PBEsol (partly with r²SCAN force constants) + T-matrix and Boltzmann transport predicts that Hf replacing Si (Hf_Si) in 3C-SiC in F-43m (electrically neutral, 1x10^20 defects/cc) (remark: the same calculation in r2SCAN missed its lab check; from a small supercell, whose images affect the defect strongly) has a lattice thermal conductivity at 300 K (free paths limited by boundaries to 20 nm) of 30.0 W/(m K), a lattice thermal conductivity at 300 K (free paths limited by boundaries to 100 nm) of 64.5 W/(m K) and a lattice thermal conductivity at 300 K (free paths limited by boundaries to 1000 nm) of 96.0 W/(m K).

r²SCAN + T-matrix and Boltzmann transport predicts that Pt on In's site in bixbyite In2O3 in Ia-3 (S6-symmetric In site, charge +1, no free-carrier scattering, 1e20 defects/cm³) (remark: this method missed its lab check on dopants that give free carriers; the defect's scattering is probably a little low) has a lattice thermal conductivity at 300 K (free paths limited by boundaries to 20 nm) of 3.66 W/(m K), a lattice thermal conductivity at 300 K (free paths limited by boundaries to 100 nm) of 6.07 W/(m K) and a lattice thermal conductivity at 300 K (free paths limited by boundaries to 1000 nm) of 10.1 W/(m K).